Computed values

An O atom (bonded to 2 Ga and 1 Zn; 3.71 Å from the defect) at interstitial H (charge -1; as a hydroxyl; nearest metals Ga at 2.5 Å, In at 2.8 Å, Zn at 3.1 Å, Ga at 3.2 Å and Zn at 5.4 Å) in low-density amorphous InGaZnO4 (5.24 g/cm³) was studied in HSE06 on r2SCAN geometries (remark: such values missed their lab check; a learned potential made the glass; it may ionize in a larger cell; metals trap two of the electrons, and in HSE06 such forms are almost never as stable as charge +1; includes a lasting rearrangement of the glass), where its quadrupole coupling C_Q of ¹⁷O equals 5.24 MHz. Within HSE06, wurtzite AlN with Ca on 8.33% of the cation sites and Si on 8.33% of the cation sites (stress-free, one quasi-random Al40Ca4Si4N48 cell, single domain) (remark: not checked against measurements) is found to have a piezoelectric constant e33 of 1.51 C/m², a piezoelectric constant e31 of -0.53 C/m², a piezoelectric constant e15 of -0.37 C/m² and a piezoelectric constant e31,f of a clamped film of -1.05 C/m². Within r2SCAN-D4//ωB97X-D3(BJ), gaseous Si(NHtBu) (name: (tert-butylamido)silicon) (remark: not checked against measurements) is found to have a vertical ionization energy of 6.54 eV and an adiabatic ionization energy of 6.38 eV. Br on Ge's site in zinc-blende GeSi (F-43m) (ordered model, charge +1, no free-carrier scattering) was studied in r2SCAN + T-matrix and Boltzmann transport (remark: this method missed its lab check on dopants that give free carriers; rough, as its electronic state depends on the k-points; the real, disordered material conducts heat much less well; rough, as an atom is too loosely held to be harmonic), where its threshold defect concentration (lowering the lattice thermal conductivity at 300 K by 10%) equals 8e+17 cm⁻³ and its threshold defect concentration (lowering the lattice thermal conductivity at 300 K by 50%) equals 1.9e+19 cm⁻³. Within rev-vdW-DF2, CH3CH(CH3)NC(CH3)NC(CH2)CH3 adspecies on the Al termination of CuAl2(001) (theta phase) (remark: this method missed its lab check) is found to have a formation energy (against CH4(g), NH3(g) and H2(g)) of 5.50 eV. Within harmonic transition-state theory on rev-vdW-DF2, the surface reaction CH3N(CH2)CH3_ads → CH3N(CH2)CH2_ads + H_ads on IrAl(110), Al/Ir termination (remark: this method missed its lab check on barriers) is found to have a log10 of the forward rate constant in s⁻¹ (200 °C) of 8.1, a log10 of the forward rate constant in s⁻¹ (300 °C) of 8.8, a log10 of the forward rate constant in s⁻¹ (400 °C) of 9.4 and a log10 of the backward rate constant in s⁻¹ (300 °C, per site at unit coverages) of 3.5. Within HSE06 on r2SCAN geometries, an In atom (bonded to 5 O; 3.93 Å from the defect) at an O vacancy (charge +2; the missing O was bonded to 1 Ga and 3 Zn; nearest metals Ga at 1.8 Å, Zn at 2.0 Å, Zn at 2.2 Å, Zn at 2.7 Å and In at 3.6 Å) in amorphous In-Ga-Zn oxide (In:Ga:Zn = 2:1:2) (remark: such values missed their lab check, which had only other elements; a learned potential made the glass) is found to have a quadrupole coupling C_Q of ¹¹⁵In of 122 MHz. Within ωB97M-V//ωB97X-D3(BJ), electron ionization of gaseous IrCl(NH2) with neutral loss of IrCl to leave NH2⁺ and 2 free electrons (remark: not checked against measurements; a ground state's spin is unsure) is found to have a thermochemical threshold energy at 0 K of 14.47 eV.